DFT results

PBEsol ΔSCF on r²SCAN+rVV10 geometries gives a surface Zn atom (bonded to 3 O, and to F of the adsorbate; 1.5 Å below the adsorbate-free surface's top heavy atom) beside reacted HF (split into F (on In and Zn) and H (on O)) on bare non-crystalline InGaZnO4 (coverage 0.86 per nm²) (remark: its lab check passed, but had no case like this; one small patch, and a learned potential made the glass; other products may be lower) a Zn 2p3/2 chemical shift referenced to the substrate's own Zn 2p3/2 line of 0.82 eV.